Formula & Space group & Case & Functional & Result \\
\hline
AuScS2 & R-3m, #166 & - & r2SCAN+rVV10 & calculated minimum direct band gap 2.20 eV \\
LuHf2Re6 & R-3m & - & DFT-r2SCAN & density ρ 17.51 g/cm3; decomposition energy ΔEd (compound minus competing phases) 20 meV/atom; cohesive energy per atom 7.31 eV per atom; total density of states (TDOS) at EF 0.85 per eV per atom \\
Rb3Nb8O12 & I4/mmm, #139 & - & DFT-PBEsol & volume 15 Å³/atom \\
Ag2HgSiSe2S2 & C2, #5 & - & DD-r2SCANH with spin-orbit coupling & calculated band gap 1.4 eV \\
Ni5V2O8 & Immm, #71 & - & r2SCAN+U & density ρ 5.95 g/cm3; decomposition energy ΔEd (compound minus competing phases) 70 meV/atom \\
ScNb3Mo2N6 & P-6, #174 & (11-20) slab & DFT-r2SCAN & specific surface energy 2.7 J m-2 \\
MgTeO3 & P6322 & - & r2SCAN+rVV10 & bulk modulus 39 GPa \\
KBiTiO4 & P2_1/c, #14 & - & r2SCAN+rVV10, without spin-orbit coupling, averaged at 300 K, over all directions & average hole effective mass 3.12 m₀ \\
LaAlN2 & P2_12_12_1, #19 & - & DFT-r2SCAN & volume 14 Å³/atom \\
Sc3AsS3 & P4_1, #76 & - & DFT-r2SCAN & shear modulus of elasticity 47 GPa; Young's modulus 113 GPa \\
Y7Ga16Pb & P6/mmm, #191 & - & DFT-r2SCAN & calculated band gap 0.0 eV \\
X1-holmium monosilicate & - & - & DFT-r2SCAN & density ρ 7.41 g/cm3; decomposition energy ΔEd (compound minus competing phases) 11 meV/atom \\